Calculated properties

Q: What does r2SCAN+rVV10 on r2SCAN geometries give for cleavage fracture along a (111) sheet of H_i defects in Cu (Fm-3m) (hydrogen sheet concentration 4.52/nm², equivalent to 1 in every 4 primitive planar cells, neutral supercell, split at an interlayer distance of 2.06 Å)?
A: The segregation energy per H atom from the bulk to the relaxed fracture surface (negative for an embrittler) is -0.79 eV and the relative change in relaxed work of separation with respect to the pure crystal is -15.4 %.